When Bi2CaO6Zr (space group #148) is calculated with HSE06, the calculated band gap is 3.80 eV.
We ran HSE06 on TeN2 (space group Fd-3m) (remark: doubtful) and found that its calculated band gap is 0.75 eV.
We ran HSE06 on Ni2SiSr (space group #59) and found that its calculated band gap is 0.00 eV.
When Co3Mn4Pt (space group #229) is calculated with MS0, the calculated band gap is 0.00 eV.
When HfPtSSe3 (space group #156) is calculated with LDA (VWN), the calculated band gap is 0.30 eV.
We ran B3PW91 on AlAsO4 (space group #216) and found that its calculated band gap is 6.43 eV.
When Au2Si2Y (space group #139) is calculated with r²SCAN+SOC, the calculated band gap is 0.00 eV.
We ran HSE06 on Ti2Cd (space group I4/mmm) and found that its calculated band gap is 0.00 eV.
When 3R-NbS2 (+0.5% biaxial strain in the (0001) plane) is calculated with optB88-vdW, the calculated band gap is 0.00 eV. Experiment gives unstrained NbS2 (2H, P63/mmc) a band gap of 0 eV (a metal, no gap).
When CaF6Ti (space group #225) is calculated with MGGAC, the calculated band gap is 5.68 eV.
When Ce2N2Se (space group #164) (-2% biaxial strain in the (0001) plane) is calculated with rev-vdW-DF2, the calculated band gap is 0.53 eV.
We ran HSE12 on ordered MoIn0.5Ga0.5O4 (space group #44) (remark: doubtful) and found that its calculated band gap is 1.34 eV.
We ran HSE06 on Pb2SSnTe2 (space group #156) (-1.6% biaxial strain in the (0001) plane) and found that its calculated band gap is 0.44 eV.
When Br3CdCl3RbY (space group #1) is calculated with PBEsol, the calculated band gap is 3.54 eV.
When InAlSb2 (space group P4/mmm) is calculated with HSE06, the calculated band gap is 0.00 eV.
We ran DD-RSH-CAM on Br2CdCl4RbSb (space group #5) and found that its calculated band gap is 5.38 eV.
We ran vdW-DF-cx on B8Lu3Sc (space group #191) and found that its calculated band gap is 0.00 eV.
When Cd3Zn4S7 (space group R3m) is calculated with GW (G₀W₀@r²SCAN), the calculated band gap is 2.49 eV.
We ran TPSSh on BiCuO2 (space group #194) and found that its calculated band gap is 1.15 eV.
When Al2In3NP4 (space group #44) is calculated with HSEsol, the calculated band gap is 0.75 eV.
We ran HISS on NbW2Mo9 (space group Immm) and found that its calculated band gap is 0.00 eV.
We ran TPSSh on BeCdHg2Te4 (space group I-4) and found that its calculated band gap is 1.06 eV.
When Cd3GaIn2P3Se3 (space group #8) is calculated with r2SCAN, the calculated band gap is 1.01 eV.
When Ag2Au3Ni3 (space group #42) is calculated with HSE06 (remark: doubtful: the cell isn't fully relaxed), the calculated band gap is 0.00 eV.